DFT results

formula & space group & system & theory & remark & formation energy for E$_{F}$ in the middle of the band gap [eV] \\
\hline
α-SnS & - & H$_{i}$ defect, in the growth that favours it most & r2SCAN+rVV10 with HSE06 band edges & - & 1.50 \\
Be$_{2}$GeSiP$_{4}$ & I$\bar{4}$, No. 82 & V$_{P}$ defect, in the growth that favours it most & r2SCAN with HSE06 band edges & - & 2.42 \\
La$_{2}$TiO$_{5}$ & Pnma, No. 62 & Zr$_{La}$ defect, site 4c at 0.14 0.25 0.56, in the growth that favours it most & r2SCAN with HSE06 band edges & further charges may be stable & -0.38 \\
SrY$_{2}$O$_{4}$ & Cmcm, No. 63 & Y$_{Sr}$ defect, in the growth that favours it most & r2SCAN with HSE06 band edges & - & -1.35 \\